TiSn2Se6 (space group C2/m), sheet, 1 layer | PBE+D3(BJ) | density of states within about 0.2 eV of the Fermi level 0.238 states/eV per atom
molybdenum vanadium sulfide MoVS4 (space group Pmma), 2D slab, 3 layers | PBE+D3(BJ) | density of states within about 0.2 eV of the Fermi level 0.534 states/eV per atom
RuFeCoSi (space group F-43m), (110) surface, 8.0 Å film | DFT (PBE) | density of states within about 0.2 eV of the Fermi level 0.654 states/eV per atom | spin polarisation near the Fermi level -4.75 % | largest spin moment on one atom 2.830 μB
intermetallic CeSn3, (111)-cut slab, about 8 Å thick, with Y for the outermost Ce | DFT-LDA | density of states within about 0.2 eV of the Fermi level 0.914 states/eV per atom | spin polarisation near the Fermi level 50.74 % | largest spin moment on one atom 0.805 μB
VSeTe (space group P-3m1), 2D slab, 4 layers | PBE+D3(BJ) (remark: doubtful) | density of states within about 0.2 eV of the Fermi level 0.293 states/eV per atom | spin polarisation near the Fermi level -33.61 %
(010)-oriented intermetallic W3Mo surface (space group Cmmm), 4.4 Å film | r2SCAN meta-GGA | density of states within about 0.2 eV of the Fermi level 0.909 states/eV per atom
ruthenium nickel silicide RuNiSi4, (101)-cut slab, about 13 Å thick ({111} on the underlying cubic axes), with Ge for the outermost Si | DFT (PBEsol) | density of states within about 0.2 eV of the Fermi level 0.298 states/eV per atom
LaSb2 (space group Cmce), (110) surface, 8.9 Å film | WC | density of states within about 0.2 eV of the Fermi level 0.585 states/eV per atom
(100)-oriented orthorhombic PdGe surface, 8.8 Å film | DFT (PBE) | density of states within about 0.2 eV of the Fermi level 0.348 states/eV per atom
(110)-oriented intermetallic CoPtNi surface (space group I4mm), 9.3 Å film | DFT (PBEsol) | density of states within about 0.2 eV of the Fermi level 1.266 states/eV per atom | spin polarisation near the Fermi level -67.50 % | largest spin moment on one atom 1.956 μB
(10-10)-oriented hcp Tc surface (space group P63/mmc), 4.7 Å film | r2SCAN meta-GGA | density of states within about 0.2 eV of the Fermi level 1.090 states/eV per atom
Fe2O3 (space group R-3c), (0001) surface, 8.8 Å film | DFT (PBEsol) | density of states within about 0.2 eV of the Fermi level 0.772 states/eV per atom | spin polarisation near the Fermi level -93.28 %
rock-salt ScN (space group Fm-3m), (110) surface, 7.9 Å film | DFT (PBEsol) | density of states within about 0.2 eV of the Fermi level 0.123 states/eV per atom
1T-PtSSe, 2D slab, 3 layers | DFT-LDA (remark: doubtful) | density of states within about 0.2 eV of the Fermi level 0.156 states/eV per atom
WTiC2 (space group R-3m), (11-20) surface, 4.6 Å film | r2SCAN meta-GGA | density of states within about 0.2 eV of the Fermi level 0.444 states/eV per atom
rock-salt CrN (space group Fm-3m), (110) surface, 4.3 Å film | DFT (PBE) (remark: not the ground state) | density of states within about 0.2 eV of the Fermi level 0.772 states/eV per atom | spin polarisation near the Fermi level 52.75 % | largest spin moment on one atom 2.024 μB